orthorhombic As2GaK2Na (Ibam) (-3% biaxial strain in the (001) plane, other dimensions held) was studied in SCAN, where its calculated Eg (direct) equals 1.575 eV.
Within rev-vdW-DF2, WRe3Se3Te5 (P3m1) is found to have a crystallographic density Dx of 9.443 g/cm^3, a mean distance to the closest neighbouring atom of 2.640 Å, a cell length a of 3.515 Å, a c-axis lattice parameter of 26.59 Å and a mean distance between the rhenium site and the 6 closest atoms of 2.619 Å.